| Crystal | Space group | Case | Method | Defect formation energy [eV] |
|---|---|---|---|---|
| tungsten titanium selenide WTiSe4 | P-6m2 | neutral V_Se defect (next to 3 Ti), 24-site supercell, all Δμ = 0 relative to the elemental phases | rev-vdW-DF2 | 1.49 |
| GeSi2 | Imm2 | neutral Cu_i defect, 30-atom supercell, Ge-rich conditions | SevenNet-0 (machine-learned potential) | 0.66 |